DFT results

Task: estimate the r²SCAN+rVV10 result for the reaction 2 PC6H6O3* → PC6H6O2* + PC6H5O3* + HO* at a full inhibitor layer of phenylphosphonic acid (bound by PhPO3H2 → PC6H6O3* + ½ H2; 4.7 per nm²) on pristine Cu(111) (A = 1.48 nm² per cell) (remark: this method missed its lab check on layers' densities and losses).
Answer: ΔE‡ 2.50 eV

Task: estimate the transition-state theory on optB88-vdW//r²SCAN+rVV10 result for bis(ethylcyclopentadienyl)ruthenium adsorbed on a full inhibitor layer of (dimethylamino)trimethylsilane (bound by SiMe3(NMe2) → SiC3H9* + C2H6N*; 0.7 per nm²) on dried amorphous SiO2 surface exposing strained Si sites (free OH density 1.4 nm⁻²) (1.45 nm² supercell, gas pressure 10 Pa) (remark: not checked against measurements; one patch of a glass that a learned potential made; the slab has a lower form; with estimated vibrations).
Answer: base-10 logarithm of the equilibrium fractional coverage of the intact adsorbate at 250 °C, without reactions -2.2

Task: estimate the transition-state theory on HSE06-D3(BJ)//r²SCAN+rVV10 result for Hf(NO3)4 adsorbed on a full inhibitor layer of butanethiol (bound by BuSH + OH* → C4H9S* + H2O; 3.3 per nm²), less one molecule per cell, on amorphous HfO2 with 6.7 OH/nm² (1.19 nm² supercell, gas pressure 10 Pa) (remark: not checked against measurements; one patch of a glass that a learned potential made; with estimated vibrations).
Answer: base-10 logarithm of the equilibrium fractional coverage of the intact adsorbate at 250 °C, without reactions -0.5

Q: What does transition-state theory on rev-vdW-DF2//r²SCAN+rVV10 give for the reaction [C6H6N]* + ZrCl4 → Cl* + [C6H6N]ZrCl3 at a full inhibitor layer of aniline (bound by aniline → C6H6N* + ½ H2; 4.5 per nm²) on bare TiN(100) (1.78 nm² cell, gas at 10 Pa) (remark: not checked against measurements; from a constrained structure, not a true saddle; in the adsorbed product the ligand only bridges to the surface; the constraint may raise the top; with estimated vibrations)?
A: The log₁₀ of the net reaction rate per surface site (s⁻¹) at 150 °C, side reactions ignored is -17.9, the log₁₀ of the net reaction rate per surface site (s⁻¹) at 250 °C, side reactions ignored is -14.8 and the log₁₀ of the net reaction rate per surface site (s⁻¹) at 350 °C, side reactions ignored is -12.6.